We ran r2SCAN+U on Cr4O9P2 (P2_1/c, no. 14) and found that its phonon mean free path at 50% cumulative lattice thermal conductivity at 300 K (BTE, r2SCAN+U) is 22.4 nm and its four-phonon contribution to the total scattering rate of heat-carrying phonons at 300 K (BTE, r2SCAN+U) is 10.2 %.
We ran r2SCAN on Ni3Nb4 (P6/mmm, no. 191) and found that its density is 8.90 g cm⁻³, its energy above the lowest-energy combination of other phases is 23 meV/atom, its cohesive energy (E_coh) is 5.85 eV atom⁻¹ and its total density of states (TDOS) at EF is 0.82 per eV per atom.